First-principles data

When Mo5IrAl2 (P-4m2) is calculated with SevenNet-0 (machine-learned potential), the ΔH_f is -0.35 eV/atom.